First-principles data

MnGaGe (I4/mmm) | PBEsol | DOS within ~0.2 eV of E_F: 0.602 states/eV per atom | degree of spin polarisation around E_F: -55.36 % | maximum spin magnetic moment on a single atom: 1.754 μB [experimental value: MnGaGe (Cu2Sb type, P4/nmm): ordered moment 1.66 μB (for Mn, M(I) site)]
SnSi2N4 (Pm), Cr substitutional on Si (site 3 of 4), 1/8 substitution | r2SCAN | net spin magnetisation per cell: 2 μB
HfCo6Ga5(010) (Cmmm), 6.1-Å-thick slab | PBEsol | total magnetic moment per atom: 0.11 μ_B/atom
Ag3In (I4/mmm), (100) surface, 6.2 Å film | r2SCAN | surface energy σ: 0.90 J/m²
Y4GaAsS2 (P2/m), O substitutional on S (site 2 of 2), 1/8 substitution | r2SCAN | DOS within ~0.4 eV of E_F: 0.295 states/eV per atom
Zn2Au10Ga9Sb9 (Cm), middle pair | PBEsol | DOS within ~0.4 eV of E_F: 0.366 states/eV per atom
RuRh2Al3 (P4/mmm), neutral Rh antisite on the Ru site, calculated in a cell of 24 atoms | HSE06 | DOS within ~0.4 eV of E_F: 0.154 states/eV per atom
kesterite-type CZGS, W substitutional on Zn, 1/4 substitution | PBEsol (remark: doubtful) | net spin magnetisation per cell: 0.291 μB | maximum spin magnetic moment on a single atom: 0.165 μB
CaCu9Cd2(100) (P4/mbm), 8.3-Å-thick slab | LDA | E_vac − E_F: 4.47 eV
Ti2MnIn (P4/mmm) | MACE-MPA-0 (machine-learned potential) (remark: doubtful: it relaxed to a cell whose proportions differ from the given one's by over 8%; without LO-TO splitting) | ω_max(Γ): 215 cm-1
Au4CuGa (Cmmm) | vdW-DF3-opt2 (remark: doubtful: it includes the strain energy of another functional's geometry) | formation energy from the elements: -0.08 eV atom⁻¹
magnesium fluorotitanate (MgTiF6) (Fm-3m), Ca substitutional on Mg, 1/8 substitution | vdW-DF3-opt2 | theoretical maximum gap around the Fermi energy: 4.744 eV | theoretical gap between the highest occupied and lowest unoccupied levels: 4.744 eV
Cr2Co2NiPt3 (Fmmm) | r2SCAN (remark: doubtful: the cell isn't fully relaxed) | mixing energy relative to CrCoPt2 and CrCoNi2 in the P4/mmm structure: 17.64 meV per atom | isotropic Poisson ratio (VRH): 0.295 | longitudinal sound speed in the polycrystalline material: 3.523 km/s | speed of sound (shear waves, polycrystal): 1.900 km/s | elastic-constant Debye temperature T_D: 266.1 K
La3Au2Cu4 (C2/m), neutral Au vacancy, 27-atom cell | HSE03 | DOS within ~0.4 eV of E_F: 0.613 states/eV per atom
CrNi7 (P4/mmm), Mo substitutional on Cr, 1/4 substitution | GAM (remark: doubtful) | DOS within ~0.4 eV of E_F: 1.404 states/eV per atom | degree of spin polarisation around E_F: -62.94 % | net spin magnetisation per cell: 2.418 μB | maximum spin magnetic moment on a single atom: 2.421 μB
CoNi3Cu3 (Cm) | r2SCAN-L | DOS within ~0.4 eV of E_F: 0.906 states/eV per atom | degree of spin polarisation around E_F: -58.54 % | maximum spin magnetic moment on a single atom: 1.701 μB
La2GeS5 (Pbam), (100) surface, 7.7 Å film | PBEsol | valence band maximum below the vacuum level: 6.03 eV
GaAlPSb (P3m1), neutral Al vacancy (next to 1 P and 3 Sb), 48-atom cell, from the pure elements | PET-OMat-S (machine-learned potential) | defect formation energy: 1.97 eV
CrHg5O6 (C2/c) | WC | theoretical maximum gap around the Fermi energy: 0.993 eV | theoretical gap between the highest occupied and lowest unoccupied levels: 0.993 eV
Ti8Fe3CoIn4 (P1) | PBEsol | volume per atom: 16.2 A^3/atom
Zr2C (R-3m), (10-11) surface, 11.3 Å film | PET-OMAD-S (machine-learned potential) | surface energy σ: 1.99 J/m²
Chevrel-phase SrMo6Se8, Cl substitutional on Se (3-fold site), 1/16 substitution | HSE06 | DOS within ~0.4 eV of E_F: 0.285 states/eV per atom
Ir8Pt (I4/mmm), (100) surface, 12.2 Å film | PBEsol | DOS within ~0.2 eV of E_F: 1.276 states/eV per atom
Sc5Co4Cu (P4/mmm) | SevenNet-l3i5 (machine-learned potential) | shear modulus (VRH average): 29.22 GPa | Young's modulus (Voigt–Reuss–Hill average): 80.78 GPa | elastic constant C11: 172.9 GPa | elastic constant C12: 84.80 GPa | elastic constant C13: 89.29 GPa | elastic constant C33: 156.8 GPa